First-principles data

| Compound | Symmetry | Functional | Mean atomic volume [Å³/atom] |
|---|---|---|---|
| MnPt7Sb2 | #139 | r2SCAN | 18 |